Se2S in C2, +2.4% (010) biaxial strain by LMBJ -> calculated electronic band gap 1.48 eV